First-principles data

rhombohedral ordered In0.75Ga0.25P0.75Sb0.25 [R3m], +3% uniaxial strain along [1-100] by DFT-r2SCAN → lowest q = 0 optical phonon frequency ν_opt (minus sign if imaginary) 39.50 cm-1